Calculated properties

With harmonic transition-state theory on optB88-vdW//rev-vdW-DF2, we obtain for the surface reaction TaI₅* + AlI₂* ⟶ TaI₄* + AlI₃* on the Al-terminated Al₃Ta(110) slab (remark: the same calculation in rev-vdW-DF2 missed its lab check on barriers) a log10 of the forward rate coefficient in s⁻¹ per surface site at 200 °C, for unit coverages of the reactants of 13.0, a log10 of the forward rate coefficient in s⁻¹ per surface site at 300 °C, for unit coverages of the reactants of 13.1, a log10 of the forward rate coefficient in s⁻¹ per surface site at 400 °C, for unit coverages of the reactants of 13.1 and a log10(k_rev/s⁻¹) at 300 °C, per site at unit coverages of -0.8.

Calculations on the reaction Ti(NH3)F2* → Ti(NH3)F* + F* on N/Ti-terminated TiN(100) with harmonic transition-state theory on r2SCAN+rVV10//rev-vdW-DF2 (remark: the same calculation in rev-vdW-DF2 missed its lab check on barriers) yield a base-10 logarithm of the forward reaction rate constant in s⁻¹ at 200 °C of -2.6, a base-10 logarithm of the forward reaction rate constant in s⁻¹ at 300 °C of 0.1, a base-10 logarithm of the forward reaction rate constant in s⁻¹ at 400 °C of 2.0 and a log10(k_rev/s⁻¹) at 300 °C, per site at unit coverages of 12.4.

With harmonic transition-state theory on r2SCAN+rVV10//rev-vdW-DF2, we obtain for the reaction Ni(iPr-dad)* → Ni(CH3CH(CH3)NCHCHNC(CH3)CH3)* + H* on Al/Ni-terminated NiAl(110) (iPr-dad: 1,4-diisopropyl-1,4-diazabutadiene) (remark: the same calculation in rev-vdW-DF2 missed its lab check on barriers) a base-10 logarithm of the forward reaction rate constant in s⁻¹ at 200 °C of 7.9, a base-10 logarithm of the forward reaction rate constant in s⁻¹ at 300 °C of 8.6, a base-10 logarithm of the forward reaction rate constant in s⁻¹ at 400 °C of 9.0 and a log10(k_rev/s⁻¹) at 300 °C, per site at unit coverages of 7.5.

With harmonic transition-state theory on rev-vdW-DF2, we obtain for the decomposition of adsorbed Ta(NH₂)Br to adsorbed Ta(NH₂) and adsorbed Br on the nitrogen-terminated (101̄1) face of ε-TaN (remark: this method missed its lab check on barriers) a base-10 logarithm of the forward reaction rate constant in s⁻¹ at 200 °C of 7.1, a base-10 logarithm of the forward reaction rate constant in s⁻¹ at 300 °C of 8.2, a base-10 logarithm of the forward reaction rate constant in s⁻¹ at 400 °C of 9.0 and a log10(k_rev/s⁻¹) at 300 °C, per site at unit coverages of 9.5.

With harmonic transition-state theory on optB88-vdW//rev-vdW-DF2, we obtain for Si₂Cl₆_ad → 2 SiCl₃_ad on Ni/Si-terminated NiSi(111) (remark: the same calculation in rev-vdW-DF2 missed its lab check on barriers; only an estimate, as no saddle converged) a base-10 logarithm of the forward reaction rate constant in s⁻¹ at 200 °C of 4.3, a base-10 logarithm of the forward reaction rate constant in s⁻¹ at 300 °C of 5.8, a base-10 logarithm of the forward reaction rate constant in s⁻¹ at 400 °C of 6.7, a log10(k_rev/s⁻¹) at 300 °C, per site at unit coverages of -9.5 and a log₁₀ of the surface reaction probability per collision from the gas phase at 300 °C of -5.4.

With harmonic transition-state theory on rev-vdW-DF2, we obtain for the reaction NH3* + O* → NH2* + OH* on Al/Ir-terminated IrAl(110) (remark: this method missed its lab check on barriers; the saddle has no imaginary mode on a rigid slab) a log10 of the forward rate coefficient in s⁻¹ per surface site at 200 °C, for unit coverages of the reactants of 3.1, a log10 of the forward rate coefficient in s⁻¹ per surface site at 300 °C, for unit coverages of the reactants of 4.7, a log10 of the forward rate coefficient in s⁻¹ per surface site at 400 °C, for unit coverages of the reactants of 5.7 and a log10(k_rev/s⁻¹) at 300 °C, per site at unit coverages of 6.9.

With harmonic transition-state theory on optB88-vdW//rev-vdW-DF2, we obtain for CH₃_ads → CH₂_ads + H_ads on silicon-terminated NbSi₂(101̄2) (remark: the same calculation in rev-vdW-DF2 missed its lab check on barriers; the barrier may be too low, as DFT didn't follow the whole path) a base-10 logarithm of the forward reaction rate constant in s⁻¹ at 200 °C of 4.1, a base-10 logarithm of the forward reaction rate constant in s⁻¹ at 300 °C of 5.6, a base-10 logarithm of the forward reaction rate constant in s⁻¹ at 400 °C of 6.7 and a log10(k_rev/s⁻¹) at 300 °C, per site at unit coverages of 6.0.

With harmonic transition-state theory on optB88-vdW//rev-vdW-DF2, we obtain for the surface reaction CH₂C(C)NCHC(ads) + O(ads) → CHC(C)NCHC(ads) + OH(ads) on Ni(111) (remark: the same calculation in rev-vdW-DF2 missed its lab check on barriers) a log10 of the forward rate coefficient in s⁻¹ per surface site at 200 °C, for unit coverages of the reactants of 0.0, a log10 of the forward rate coefficient in s⁻¹ per surface site at 300 °C, for unit coverages of the reactants of 2.3, a log10 of the forward rate coefficient in s⁻¹ per surface site at 400 °C, for unit coverages of the reactants of 4.0 and a log10(k_rev/s⁻¹) at 300 °C, per site at unit coverages of 4.6.

Calculations on the surface reaction MoHO₂I(ads) + H(ads) → MoO₂I(ads) + H₂(ads) on Mo(110) with harmonic transition-state theory on r2SCAN+rVV10//rev-vdW-DF2 (remark: the same calculation in rev-vdW-DF2 missed its lab check on barriers; only an estimate, as no saddle converged) yield a log10 of the forward rate coefficient in s⁻¹ per surface site at 200 °C, for unit coverages of the reactants of 0.2, a log10 of the forward rate coefficient in s⁻¹ per surface site at 300 °C, for unit coverages of the reactants of 2.8 and a log10 of the forward rate coefficient in s⁻¹ per surface site at 400 °C, for unit coverages of the reactants of 4.6.

With harmonic transition-state theory on r2SCAN+rVV10//rev-vdW-DF2, we obtain for CH₂CHC(O)CHCHCHC* → CH₂CHC(O)CHCCHC* + H* on Rh(111) (remark: the same calculation in rev-vdW-DF2 missed its lab check on barriers; the slab's lower magnetic state isn't used) a base-10 logarithm of the forward reaction rate constant in s⁻¹ at 200 °C of 8.5, a base-10 logarithm of the forward reaction rate constant in s⁻¹ at 300 °C of 9.4, a base-10 logarithm of the forward reaction rate constant in s⁻¹ at 400 °C of 10.0 and a log10(k_rev/s⁻¹) at 300 °C, per site at unit coverages of 7.9.

Calculations on the reaction cyclo[CH2CH2CHCHCH]* → CpH* + H* on Mo/N-terminated β-Mo2N(001) with harmonic transition-state theory on optB88-vdW//rev-vdW-DF2 (remark: the same calculation in rev-vdW-DF2 missed its lab check on barriers) yield a base-10 logarithm of the forward reaction rate constant in s⁻¹ at 200 °C of 10.1, a base-10 logarithm of the forward reaction rate constant in s⁻¹ at 300 °C of 10.7, a base-10 logarithm of the forward reaction rate constant in s⁻¹ at 400 °C of 11.1 and a log10(k_rev/s⁻¹) at 300 °C, per site at unit coverages of 6.3.

Calculations on CH₃C(CH₂)C(CH₂)CH₂ transfer from adsorbed Ru(CH₃C(CH₂)C(CH₂)CH₂)(CO)₃ to the Al-terminated RuAl(100) surface to leave adsorbed Ru(CO)₃ with harmonic transition-state theory on optB88-vdW//rev-vdW-DF2 (remark: the same calculation in rev-vdW-DF2 missed its lab check on barriers) yield a base-10 logarithm of the forward reaction rate constant in s⁻¹ at 200 °C of 12.6, a base-10 logarithm of the forward reaction rate constant in s⁻¹ at 300 °C of 12.7, a base-10 logarithm of the forward reaction rate constant in s⁻¹ at 400 °C of 12.7 and a log10(k_rev/s⁻¹) at 300 °C, per site at unit coverages of -0.2.

With harmonic transition-state theory on optB88-vdW//rev-vdW-DF2, we obtain for the surface reaction Co(TMEDA)Cl₂(ads) + AlI₃(ads) → Co(TMEDA)Cl(ads) + AlClI₃(ads) on CoAl(110) with Al/Co termination (tmeda: tetramethylethylenediamine) (remark: the same calculation in rev-vdW-DF2 missed its lab check on barriers; an adsorbate has partly split; only an estimate, as no saddle converged; further bonds break past the saddle) a log10 of the forward rate coefficient in s⁻¹ per surface site at 200 °C, for unit coverages of the reactants of 11.3, a log10 of the forward rate coefficient in s⁻¹ per surface site at 300 °C, for unit coverages of the reactants of 11.6 and a log10 of the forward rate coefficient in s⁻¹ per surface site at 400 °C, for unit coverages of the reactants of 11.8.

Calculations on the reaction Pt(Cp)* + H* → Pt* + CpH* on Si-terminated PtSi(011) (axes b < a < c) with harmonic transition-state theory on r2SCAN+rVV10//rev-vdW-DF2 (remark: the same calculation in rev-vdW-DF2 missed its lab check on barriers; only an estimate, as no saddle converged) yield a log10 of the forward rate coefficient in s⁻¹ per surface site at 200 °C, for unit coverages of the reactants of -4.5, a log10 of the forward rate coefficient in s⁻¹ per surface site at 300 °C, for unit coverages of the reactants of -1.1, a log10 of the forward rate coefficient in s⁻¹ per surface site at 400 °C, for unit coverages of the reactants of 1.2 and a log10(k_rev/s⁻¹) at 300 °C, per site at unit coverages of 1.5.

With harmonic transition-state theory on rev-vdW-DF2, we obtain for SiH₃N(CH₃)₂* → SiH₂N(CH₃)₂* + H* on W(110) (remark: this method missed its lab check on barriers; it probably has a faster way to split) a base-10 logarithm of the forward reaction rate constant in s⁻¹ at 200 °C of 12.6, a base-10 logarithm of the forward reaction rate constant in s⁻¹ at 300 °C of 12.7, a base-10 logarithm of the forward reaction rate constant in s⁻¹ at 400 °C of 12.8, a log10(k_rev/s⁻¹) at 300 °C, per site at unit coverages of 10.1 and a log₁₀ of the surface reaction probability per collision from the gas phase at 300 °C of 0.0.

With harmonic transition-state theory on r2SCAN+rVV10//rev-vdW-DF2, we obtain for the reaction Ru(acac)* + O* → Ru* + CH3C(O)2CHC(CH3)O* on Ru(10-15) (acac: acetylacetonate) (remark: the same calculation in rev-vdW-DF2 missed its lab check on barriers; a much lower path may exist) a log10 of the forward rate coefficient in s⁻¹ per surface site at 200 °C, for unit coverages of the reactants of -16.4, a log10 of the forward rate coefficient in s⁻¹ per surface site at 300 °C, for unit coverages of the reactants of -11.3, a log10 of the forward rate coefficient in s⁻¹ per surface site at 400 °C, for unit coverages of the reactants of -7.6 and a log10(k_rev/s⁻¹) at 300 °C, per site at unit coverages of -2.9.

With harmonic transition-state theory on r2SCAN+rVV10//rev-vdW-DF2, we obtain for CH₃CO* → CH₃* + CO* on Ir(211) (remark: the same calculation in rev-vdW-DF2 missed its lab check on barriers) a base-10 logarithm of the forward reaction rate constant in s⁻¹ at 200 °C of 4.0, a base-10 logarithm of the forward reaction rate constant in s⁻¹ at 300 °C of 5.7, a base-10 logarithm of the forward reaction rate constant in s⁻¹ at 400 °C of 6.8 and a log10(k_rev/s⁻¹) at 300 °C, per site at unit coverages of -4.1.

Calculations on MoO₂Cl₂* dissociation to MoO₂Cl* + Cl* over Si-precovered, Si-terminated tetragonal MoSi₂(112) (16.9 adatoms/nm²) (A = 1.24 nm²) with harmonic transition-state theory on RPBE//rev-vdW-DF2 (remark: the surface itself rearranges; the layer rearranges into a lower form than its reference; the layer has a lower arrangement that the search missed; counts from the reactant's rearranged layer; may be too fast, as any rise to the separated fragments isn't counted) yield a base-10 logarithm of the forward reaction rate constant in s⁻¹ at 200 °C of 9.5, a base-10 logarithm of the forward reaction rate constant in s⁻¹ at 300 °C of 10.0 and a base-10 logarithm of the forward reaction rate constant in s⁻¹ at 400 °C of 10.4.

With harmonic transition-state theory on rev-vdW-DF2, we obtain for the reaction AlH(CH3)* → AlH* + CH3* on Al-terminated Al3Ti(110) (remark: this method missed its lab check on barriers; the saddle is mainly another motion than the bond's breaking) a base-10 logarithm of the forward reaction rate constant in s⁻¹ at 200 °C of 6.9, a base-10 logarithm of the forward reaction rate constant in s⁻¹ at 300 °C of 7.9, a base-10 logarithm of the forward reaction rate constant in s⁻¹ at 400 °C of 8.6 and a log10(k_rev/s⁻¹) at 300 °C, per site at unit coverages of 11.6.

Calculations on CH₃CH₂OH* → CH₂CH₂OH* + H* on Co(0001) with harmonic transition-state theory on r2SCAN+rVV10//rev-vdW-DF2 (remark: the same calculation in rev-vdW-DF2 missed its lab check on barriers) yield a base-10 logarithm of the forward reaction rate constant in s⁻¹ at 200 °C of 3.4, a base-10 logarithm of the forward reaction rate constant in s⁻¹ at 300 °C of 4.9, a base-10 logarithm of the forward reaction rate constant in s⁻¹ at 400 °C of 5.9, a log10(k_rev/s⁻¹) at 300 °C, per site at unit coverages of 5.2 and a log₁₀ of the surface reaction probability per collision from the gas phase at 300 °C of -4.9.

Calculations on the reaction CH2OH* → CH2* + OH* on Si-terminated CoSi2(111) with harmonic transition-state theory on RPBE//rev-vdW-DF2 yield a base-10 logarithm of the forward reaction rate constant in s⁻¹ at 200 °C of 7.6, a base-10 logarithm of the forward reaction rate constant in s⁻¹ at 300 °C of 8.4, a base-10 logarithm of the forward reaction rate constant in s⁻¹ at 400 °C of 9.0 and a log10(k_rev/s⁻¹) at 300 °C, per site at unit coverages of -0.5.

Calculations on SiH₂N(CH₃)₂(ads) → N(CH₃)₂(ads) + SiH₂(ads) on Si-terminated t-WSi₂(112) with harmonic transition-state theory on r2SCAN+rVV10//rev-vdW-DF2 (remark: the same calculation in rev-vdW-DF2 missed its lab check on barriers) yield a base-10 logarithm of the forward reaction rate constant in s⁻¹ at 200 °C of 8.2, a base-10 logarithm of the forward reaction rate constant in s⁻¹ at 300 °C of 9.0, a base-10 logarithm of the forward reaction rate constant in s⁻¹ at 400 °C of 9.6 and a log10(k_rev/s⁻¹) at 300 °C, per site at unit coverages of 7.3.

Calculations on the reaction Ni(tmeda)Cl* → Ni(tmeda)* + Cl* on Ni-terminated δ-Ni2Si(100) (axes b < a < c) (tmeda: tetramethylethylenediamine) with harmonic transition-state theory on r2SCAN+rVV10//rev-vdW-DF2 (remark: the same calculation in rev-vdW-DF2 missed its lab check on barriers) yield a base-10 logarithm of the forward reaction rate constant in s⁻¹ at 200 °C of 12.1, a base-10 logarithm of the forward reaction rate constant in s⁻¹ at 300 °C of 12.1, a base-10 logarithm of the forward reaction rate constant in s⁻¹ at 400 °C of 12.2 and a log10(k_rev/s⁻¹) at 300 °C, per site at unit coverages of 9.2.

Calculations on the reaction CHC* + O* → C2* + OH* on Pt(111) with harmonic transition-state theory on rev-vdW-DF2 (remark: this method missed its lab check on barriers) yield a log10 of the forward rate coefficient in s⁻¹ per surface site at 200 °C, for unit coverages of the reactants of -1.7, a log10 of the forward rate coefficient in s⁻¹ per surface site at 300 °C, for unit coverages of the reactants of 0.9, a log10 of the forward rate coefficient in s⁻¹ per surface site at 400 °C, for unit coverages of the reactants of 2.8 and a log10(k_rev/s⁻¹) at 300 °C, per site at unit coverages of 8.1.